DFT results

LAK run on O vacancy in a stack of monoclinic HfO2(001) sandwiched between TiN(111) electrodes, distance to the outermost electrode plane 7.3 Å, interface 2, in HfO2 (monoclinic), coordination 3 Hf, sheet density 6.3×10¹³ cm⁻² (remark: one site in one model) finished: defect charge q for the Fermi level at that of the electrode = 0.00 e, Bader charge transfer from defect to electrode, in electrons gained by the electrode = 0.03